compound; space group; system; measured; functional; remark; result
molybdenum antimonide (Mo2Sb3); C2/m; -; -; r2SCAN; -; mean atomic volume 21.3 Å³ per atom
PdAl3 intermetallic; Pnma; (100) face, 13.4 Å thick; -; LDA; -; vacuum work function 4.08 eV
Ba2MgBi2 intermetallic; Cmc21; (100) face, 5.0 Å thick; -; MS-PBEl; -; theoretical band gap E_g 1.13 eV
CdSn4Te5; I4/m; -; -; LDA; doubtful; DOS within ~0.4 eV of E_F 0.183 states/eV per atom
W2MoSe2Te4; P-6m2; neutral W interstitial, 36-atom cell; -; TASK; doubtful: the moment doesn't fit the electron count, so bands are partly filled on this k-mesh; "net spin magnetisation per cell 0.876 μB; largest single-site spin moment (m_max) 0.275 μB"
beta-strontium aluminate; P63; P_O (site 2 of 4), 1 in every 24 substituted; -; vdW-DF-cx; -; "net spin magnetisation per cell 1 μB; largest single-site spin moment (m_max) 0.680 μB"
Al1 As1 In2 N2; P3m1; neutral V_In (4-fold site), 24-atom cell, chemical potentials of the pure elements; -; PET-OMat-S (machine-learned potential); -; formation enthalpy 4.66 eV
Ta5Cu intermetallic; C2/m; (110) face, 12.8 Å thick; -; optB88-vdW; doubtful: it includes the strain energy of another functional's geometry; surface formation energy 2.78 J/m²
Mg4Pt5Cu; P4/mmm; (101) surface, 11.6 Å film; -; r2SCAN; -; vacuum work function 3.83 eV
C1 Cr1 Hf1 N1; P4/mmm; Si_C, 1 in every 8 substituted; -; PBEsol; -; "DOS within ~0.4 eV of E_F 0.436 states/eV per atom; net spin magnetisation per cell 0.000 μB; largest single-site spin moment (m_max) 2.264 μB"
barium iron indium oxide (Ba3Fe2InO9); P-3m1; Ga_Fe, 1 in every 4 substituted; -; HSE06; -; "DOS within ~0.4 eV of E_F 0.282 states/eV per atom; spin polarization near E_F -1.78 %; net spin magnetisation per cell 9.063 μB; largest single-site spin moment (m_max) 3.104 μB"
gadolinium zinc oxide (Gd2ZnO4); C2/m; Ag_Zn, 1 in every 4 substituted; -; HSE06; -; "theoretical largest energy gap near the Fermi level 2.587 eV; theoretical occupied-unoccupied gap 1.625 eV; net spin magnetisation per cell 57 μB; largest single-site spin moment (m_max) 6.933 μB"
Y2ZnIn; P4/mmm; -; -; PET-MAD-S 1.6 (machine-learned potential); -; formation energy per atom -0.53 eV atom⁻¹
strontium iridium zinc oxide (SrIrZnO5); C2/c; Cd_Zn, 1 in every 4 substituted; -; HSE06; -; "DOS within ~0.4 eV of E_F 0.005 states/eV per atom; net spin magnetisation per cell 12 μB; largest single-site spin moment (m_max) 1.368 μB"
C40 chromium disilicide; -; -; smallest direct gap = 0.67 eV (optical absorption); HSE06; -; theoretical smallest direct gap 1.471 eV
Al1 As2 In2 P1; P-3m1; neutral P_i, calculated in a cell of 24 atoms; -; optB88-vdW; -; DOS within ~0.4 eV of E_F 0.284 states/eV per atom
americium phosphide(110); Fm-3m; 10.0 Å thick; -; PBEsol+SOC; -; surface formation energy 1.48 J/m²
Ir4Co3Ru2 intermetallic; Imm2; -; -; PBEsol; -; "calculated density 16.73 g/cm^3; avg. NN distance r_NN 2.583 angstrom; a-axis lattice constant 3.710 angstrom; lattice parameter b 7.869 angstrom; c-axis length 7.805 angstrom; average distance between Co and its 12 nearest neighbours 2.613 angstrom"
F5 Na1 Nb1 O1 Rb2; I4mm; neutral V_F (4-fold site), 30-atom cell, chemical potentials of the pure elements; -; PET-MAD-S 1.6 (machine-learned potential); -; formation enthalpy 6.41 eV
Ru6Cu2IrCo6 intermetallic; Cm; -; -; GAM; not the ground state; net magnetic moment μ 0.86 μ_B/atom
H1 Na1 Se1 Zn1; R-3m; neutral V_Se, 32-atom cell, chemical potentials of the pure elements; -; r2SCAN; -; formation enthalpy 4.00 eV
O5 P1 Rh1; C2/c; neutral V_Rh, calculated in a cell of 28 atoms; -; r2SCAN+D3(BJ); -; "DOS within ~0.4 eV of E_F 0.300 states/eV per atom; spin polarization near E_F -63.46 %; net spin magnetisation per cell 3 μB; largest single-site spin moment (m_max) 0.878 μB"
titanium gold carbide (Ti3AuC); Pm-3m; neutral Au_i, calculated in a cell of 40 atoms; -; OFR2; -; DOS within ~0.4 eV of E_F 0.733 states/eV per atom
Ag1 S1 Te1 Y1; Cmm2; -; -; HSE06; -; theoretical band gap E_g 1.26 eV